Relaxed structures from a DFT study of these cases:
- a 2-atom Ta cluster on monolayer MoTe2
- a single Ta adatom on monolayer MoTe2
- a 3-atom Ta cluster on monolayer MoTe2
- a 4-atom Ta cluster on monolayer MoTe2
- a 5-atom Ta cluster on monolayer MoTe2
- a 6-atom Ta cluster on monolayer MoTe2

They can include metastable forms and reference structures, such as a clean host or a free molecule. Learned potentials proposed many of the starting structures, and made any amorphous part.

A slab (Mo16Ta5Te32, net moment 2.8 μB), relaxed in rev-vdW-DF2:
53
Lattice="14.1524 0 0 7.0762 12.2564 0 0 0 22.0907" pbc="T T F"
Te 12.389 7.096 1.919
Te 7.038 10.236 1.919
Te 14.181 10.242 1.93
Te 1.749 1.021 1.966
Te 5.327 1.033 1.971
Te 8.855 1.021 1.994
Te 12.405 1.01 2.014
Te 3.516 4.096 1.966
Te 7.075 4.093 1.959
Te 10.626 4.075 1.988
Te 14.164 4.086 1.995
Te 8.863 7.139 1.994
Te 5.286 7.172 1.972
Te 15.903 7.162 1.992
Te 17.685 10.208 1.99
Te 10.608 10.202 2.076
Mo 12.571 9.064 3.746
Mo 3.53 0.156 3.798
Mo 1.783 3.054 3.795
Mo 5.289 3.096 3.767
Mo 8.84 3.074 3.792
Mo 12.396 3.07 3.805
Mo 7.042 6.132 3.765
Mo 10.673 6.111 3.805
Mo 14.125 6.142 3.798
Mo 17.681 6.131 3.789
Mo 5.326 9.212 3.79
Mo 8.635 9.169 3.79
Mo 15.892 9.214 3.796
Mo 7.111 12.203 3.817
Mo 14.16 12.245 3.802
Mo 17.694 12.24 3.803
Te 10.637 10.167 5.282
Te 8.864 1.031 5.601
Te 12.392 1.016 5.601
Te 5.396 1.113 5.622
Te 3.536 4.1 5.609
Te 7.057 4.106 5.586
Te 10.619 4.061 5.613
Te 14.171 4.095 5.606
Te 8.825 7.047 5.602
Te 5.294 7.156 5.597
Te 15.917 7.156 5.601
Te 17.683 10.197 5.605
Te 1.725 1.032 5.711
Te 12.389 7.108 5.684
Te 7.015 10.247 5.749
Te 14.169 10.235 5.668
Ta 9.2 9.222 7.426
Ta 10.775 11.926 7.392
Ta 11.968 9.438 7.564
Ta 8.44 11.491 8.336
Ta 10.462 10.316 9.442

A slab (Mo16Ta6Te32), relaxed in r2SCAN+rVV10:
54
Lattice="14.1584 0 0 7.0792 12.2615 0 0 0 22.1" pbc="T T F"
Te 1.762 0.962 1.957
Te 5.3 0.991 1.96
Te 8.863 1.03 2.005
Te 12.414 1.013 1.981
Te 3.556 4.073 2.014
Te 7.109 4.111 1.963
Te 10.624 4.114 1.981
Te 5.317 7.158 2.007
Te 12.333 7.175 1.956
Te 15.925 7.174 2.014
Te 10.603 10.209 2.033
Te 14.127 10.226 1.96
Te 17.734 10.231 1.964
Te 14.187 4.104 2.051
Te 8.833 7.145 2.057
Te 7.063 10.207 2.058
Mo 5.4 3.022 3.743
Mo 15.936 9.296 3.743
Mo 3.528 0.019 3.8
Mo 14.163 0.026 3.823
Mo 1.818 2.921 3.768
Mo 12.338 3.036 3.772
Mo 8.857 3.102 3.783
Mo 7.04 6.096 3.827
Mo 10.644 6.123 3.823
Mo 3.575 6.151 3.786
Mo 14.057 6.245 3.768
Mo 8.841 9.191 3.839
Mo 12.4 9.177 3.8
Mo 19.418 9.18 3.83
Mo 14.14 12.251 3.767
Mo 17.734 12.251 3.783
Te 8.85 1.022 5.542
Te 3.646 4.018 5.515
Te 14.142 4.077 5.483
Te 15.921 7.279 5.515
Te 5.334 1.013 5.58
Te 12.377 1.031 5.605
Te 7.095 4.051 5.607
Te 10.621 4.072 5.605
Te 8.833 7.127 5.604
Te 7.05 10.218 5.604
Te 10.636 10.228 5.593
Te 14.163 10.243 5.58
Te 17.674 10.251 5.608
Te 1.783 0.958 5.687
Te 5.287 7.138 5.683
Te 12.34 7.196 5.687
Ta 15.976 3.328 7.405
Ta 14.41 6.041 7.405
Ta 17.308 5.905 7.462
Ta 14.559 4.319 9.325
Ta 2.995 4.311 9.538
Ta 15.85 6.569 9.538

A slab (Mo16Ta6Te32, net moment 2 μB), relaxed in r2SCAN+rVV10:
54
Lattice="14.1584 0 0 7.0792 12.2615 0 0 0 22.1" pbc="T T F"
Te 5.254 1.069 1.943
Te 12.414 1.051 1.915
Te 14.14 10.184 1.895
Te 1.757 1.04 1.973
Te 8.848 1.033 2.043
Te 3.575 4.115 2.028
Te 10.629 4.066 2.039
Te 14.178 4.093 1.977
Te 8.843 7.139 1.968
Te 12.382 7.124 1.959
Te 15.948 7.13 1.997
Te 10.592 10.224 1.97
Te 17.726 10.18 2.018
Te 7.107 4.085 2.053
Te 5.335 7.184 2.096
Te 7.05 10.21 2.053
Mo 12.392 9.182 3.725
Mo 14.013 12.194 3.699
Mo 17.825 12.256 3.745
Mo 3.53 0.024 3.77
Mo 14.125 0.055 3.757
Mo 5.325 3.048 3.83
Mo 12.447 3.025 3.779
Mo 1.78 3.081 3.783
Mo 7.154 6.136 3.825
Mo 14.154 6.131 3.781
Mo 17.689 6.138 3.844
Mo 10.603 6.166 3.78
Mo 8.87 9.145 3.78
Mo 15.861 9.182 3.762
Mo 8.86 3.101 3.859
Mo 19.459 9.227 3.893
Te 8.789 0.847 5.42
Te 10.64 10.216 5.538
Te 1.759 1.04 5.563
Te 5.294 0.992 5.599
Te 3.526 4.069 5.609
Te 10.75 4.131 5.585
Te 14.185 4.094 5.583
Te 5.336 7.103 5.648
Te 8.885 7.163 5.638
Te 12.391 7.177 5.559
Te 15.898 7.171 5.604
Te 14.089 10.204 5.554
Te 7.209 10.318 5.644
Te 17.533 10.271 5.608
Te 12.336 1.018 5.737
Te 7.065 4.097 5.686
Ta 9.049 2.801 7.315
Ta 19.439 9.395 7.312
Ta 8.625 0.475 8.139
Ta 19.857 11.709 8.098
Ta 11.026 1.355 8.334
Ta 17.455 10.901 8.348

A slab (Mo16Ta6Te32, net moment 2 μB), relaxed in r2SCAN+rVV10:
54
Lattice="14.1584 0 0 7.0792 12.2615 0 0 0 22.1" pbc="T T F"
Te 1.783 1.013 2.009
Te 5.328 1.044 1.966
Te 8.831 1.044 1.965
Te 12.374 1.013 2.008
Te 3.554 4.098 2.009
Te 7.079 4.091 2.039
Te 10.605 4.097 2.01
Te 14.159 4.106 2.006
Te 5.312 7.151 2.041
Te 8.847 7.151 2.041
Te 12.359 7.156 1.969
Te 15.958 7.155 1.97
Te 7.079 10.2 2.008
Te 10.608 10.19 1.968
Te 14.159 10.217 1.986
Te 17.709 10.191 1.969
Mo 10.687 12.223 3.748
Mo 17.63 12.225 3.749
Mo 7.079 0.016 3.771
Mo 5.3 3.046 3.814
Mo 8.857 3.045 3.814
Mo 1.795 3.084 3.775
Mo 12.365 3.081 3.774
Mo 7.079 6.131 3.837
Mo 10.639 6.134 3.818
Mo 17.678 6.133 3.819
Mo 14.157 6.207 3.752
Mo 8.86 9.214 3.817
Mo 12.375 9.188 3.772
Mo 15.941 9.188 3.772
Mo 19.458 9.213 3.817
Mo 7.078 12.228 3.775
Te 1.866 0.967 5.547
Te 12.291 0.967 5.55
Te 5.325 0.996 5.593
Te 8.833 0.997 5.593
Te 3.544 4.087 5.645
Te 7.079 4.067 5.607
Te 10.615 4.087 5.643
Te 14.159 4.198 5.554
Te 5.295 7.162 5.61
Te 8.864 7.162 5.61
Te 12.403 7.18 5.595
Te 15.913 7.18 5.595
Te 7.079 10.215 5.649
Te 10.649 10.218 5.593
Te 14.158 10.219 5.552
Te 17.668 10.218 5.593
Ta 14.159 0.311 7.426
Ta 12.654 2.91 7.431
Ta 15.661 2.907 7.431
Ta 1.298 1.291 9.47
Ta 12.86 1.291 9.467
Ta 14.159 3.547 9.465

A slab (Mo16Ta6Te32, net moment 2 μB), relaxed in PBEsol:
54
Lattice="13.9651 0 0 6.9826 12.0942 0 0 0 21.7983" pbc="T T F"
Te 13.949 10.05 1.836
Te 1.729 1.015 1.917
Te 5.183 1.049 1.87
Te 12.245 1.029 1.854
Te 13.97 4.034 1.921
Te 8.726 7.046 1.901
Te 12.211 7.026 1.898
Te 15.722 7.028 1.918
Te 10.445 10.084 1.923
Te 8.73 1.027 1.995
Te 7.009 4.03 1.973
Te 10.489 4.008 1.984
Te 3.524 4.056 1.972
Te 5.259 7.101 2.045
Te 17.488 10.041 1.966
Te 6.959 10.064 1.964
Mo 3.492 0.031 3.722
Mo 10.61 -0.001 3.706
Mo 13.921 0.017 3.704
Mo 12.274 2.965 3.74
Mo 15.706 3.032 3.725
Mo 10.455 6.083 3.73
Mo 13.961 6.052 3.73
Mo 8.724 9.021 3.733
Mo 15.637 9.039 3.703
Mo 12.229 9.052 3.675
Mo 13.812 12.037 3.654
Mo 5.266 2.988 3.768
Mo 8.732 3.082 3.804
Mo 7.07 6.049 3.763
Mo 17.427 6.067 3.785
Mo 19.23 9.141 3.847
Te 8.674 0.85 5.36
Te 1.725 1.017 5.515
Te 3.477 4.009 5.546
Te 13.991 4.041 5.543
Te 12.22 7.079 5.521
Te 10.496 10.073 5.49
Te 13.905 10.069 5.519
Te 5.23 0.98 5.578
Te 6.948 4.053 5.639
Te 10.61 4.079 5.557
Te 5.272 7.013 5.577
Te 8.757 7.063 5.602
Te 15.68 7.074 5.575
Te 17.277 10.126 5.559
Te 7.128 10.184 5.631
Te 12.185 0.987 5.688
Ta 8.88 2.771 7.245
Ta 19.159 9.268 7.274
Ta 19.532 11.576 8.049
Ta 8.372 0.447 8.056
Ta 17.125 10.712 8.272
Ta 10.746 1.283 8.413

A slab (Mo16Ta6Te32, net moment 2 μB), relaxed in rev-vdW-DF2:
54
Lattice="14.1524 0 0 7.0762 12.2564 0 0 0 22.0907" pbc="T T F"
Te 12.413 1.039 1.908
Te 5.259 1.065 1.925
Te 12.376 7.118 1.947
Te 14.13 10.189 1.877
Te 1.764 1.038 1.954
Te 8.841 1.047 2.02
Te 3.568 4.116 2.019
Te 7.094 4.095 2.021
Te 10.627 4.061 2.024
Te 14.158 4.082 1.972
Te 8.843 7.133 1.954
Te 15.934 7.117 1.971
Te 7.054 10.197 2.01
Te 10.589 10.217 1.96
Te 17.714 10.176 2.003
Te 5.329 7.194 2.089
Mo 12.389 9.176 3.726
Mo 15.84 9.167 3.745
Mo 14.018 12.203 3.704
Mo 17.804 12.255 3.747
Mo 3.534 0.025 3.77
Mo 14.133 0.021 3.753
Mo 5.331 3.042 3.822
Mo 12.428 3.009 3.794
Mo 8.844 3.122 3.846
Mo 15.924 3.072 3.782
Mo 7.151 6.135 3.823
Mo 14.147 6.126 3.784
Mo 17.673 6.148 3.845
Mo 10.6 6.152 3.784
Mo 8.851 9.144 3.778
Mo 19.477 9.255 3.893
Te 8.797 0.879 5.431
Te 1.762 1.032 5.579
Te 5.3 0.994 5.622
Te 3.526 4.069 5.615
Te 10.731 4.117 5.623
Te 14.175 4.089 5.604
Te 12.383 7.171 5.579
Te 15.888 7.171 5.625
Te 10.636 10.208 5.55
Te 14.091 10.206 5.569
Te 17.505 10.265 5.611
Te 12.372 0.975 5.696
Te 7.047 4.105 5.701
Te 5.338 7.127 5.66
Te 8.879 7.157 5.655
Te 7.217 10.31 5.67
Ta 8.986 2.79 7.362
Ta 19.404 9.467 7.374
Ta 8.423 0.444 8.148
Ta 19.71 11.787 8.155
Ta 17.302 10.848 8.35
Ta 10.768 1.266 8.642

A slab (Mo16Ta6Te32, net moment 2 μB), relaxed in PBEsol:
54
Lattice="13.9651 0 0 6.9826 12.0942 0 0 0 21.7983" pbc="T T F"
Te 5.254 1.029 1.905
Te 8.711 1.029 1.905
Te 3.508 4.041 1.937
Te 10.458 4.041 1.937
Te 12.193 7.059 1.906
Te 15.737 7.059 1.906
Te 6.982 10.059 1.937
Te 10.464 10.053 1.906
Te 13.965 10.078 1.931
Te 17.467 10.053 1.906
Te 1.759 1 1.956
Te 12.206 1 1.955
Te 6.983 4.032 1.98
Te 13.965 4.048 1.954
Te 5.237 7.055 1.98
Te 8.728 7.055 1.98
Mo 6.983 0.019 3.721
Mo 1.785 3.047 3.727
Mo 12.181 3.047 3.727
Mo 13.965 6.125 3.705
Mo 12.203 9.061 3.722
Mo 15.727 9.061 3.722
Mo 6.982 12.047 3.727
Mo 10.542 12.056 3.704
Mo 17.388 12.056 3.704
Mo 5.22 3.002 3.761
Mo 8.745 3.002 3.761
Mo 6.983 6.047 3.782
Mo 10.5 6.043 3.762
Mo 17.431 6.043 3.762
Mo 8.737 9.096 3.762
Mo 19.193 9.095 3.762
Te 1.837 0.956 5.495
Te 12.128 0.956 5.495
Te 13.965 4.137 5.497
Te 13.965 10.079 5.509
Te 5.252 0.984 5.556
Te 8.713 0.984 5.556
Te 3.506 4.039 5.61
Te 6.983 4.01 5.559
Te 10.46 4.039 5.61
Te 5.219 7.065 5.559
Te 8.747 7.065 5.559
Te 12.232 7.08 5.556
Te 15.698 7.08 5.556
Te 6.982 10.062 5.612
Te 10.502 10.077 5.556
Te 17.428 10.077 5.556
Ta 13.965 0.281 7.39
Ta 12.461 2.884 7.391
Ta 15.469 2.883 7.391
Ta 1.301 1.264 9.414
Ta 12.665 1.264 9.413
Ta 13.965 3.518 9.413

A slab (Mo16Ta6Te32, net moment 2 μB), relaxed in rev-vdW-DF2:
54
Lattice="14.1524 0 0 7.0762 12.2564 0 0 0 22.0907" pbc="T T F"
Te 1.784 1.013 1.994
Te 5.324 1.042 1.951
Te 8.828 1.042 1.951
Te 12.368 1.012 1.994
Te 3.557 4.096 1.98
Te 7.076 4.086 2.025
Te 10.595 4.096 1.98
Te 14.152 4.104 1.993
Te 5.308 7.149 2.025
Te 8.844 7.149 2.025
Te 12.357 7.154 1.951
Te 15.948 7.154 1.952
Te 7.076 10.191 1.98
Te 10.605 10.189 1.951
Te 14.152 10.213 1.978
Te 17.7 10.189 1.952
Mo 7.076 0.021 3.774
Mo 5.291 3.044 3.813
Mo 8.861 3.044 3.813
Mo 1.809 3.088 3.77
Mo 12.344 3.088 3.77
Mo 7.076 6.128 3.834
Mo 10.639 6.125 3.813
Mo 17.666 6.124 3.813
Mo 14.152 6.206 3.754
Mo 8.854 9.216 3.813
Mo 12.366 9.182 3.775
Mo 15.939 9.182 3.775
Mo 19.451 9.216 3.813
Mo 7.076 12.209 3.77
Mo 10.683 12.217 3.753
Mo 17.623 12.218 3.753
Te 1.853 0.973 5.549
Te 5.321 0.997 5.613
Te 8.831 0.997 5.613
Te 12.3 0.973 5.55
Te 7.076 4.065 5.618
Te 14.152 4.183 5.552
Te 5.289 7.16 5.619
Te 8.863 7.16 5.618
Te 12.396 7.174 5.613
Te 15.908 7.173 5.613
Te 10.642 10.214 5.613
Te 14.152 10.214 5.567
Te 17.663 10.214 5.613
Te 3.548 4.091 5.667
Te 10.604 4.092 5.667
Te 7.076 10.201 5.668
Ta 14.153 0.297 7.473
Ta 12.64 2.915 7.475
Ta 15.665 2.914 7.474
Ta 1.314 1.282 9.501
Ta 12.84 1.282 9.501
Ta 14.153 3.557 9.501
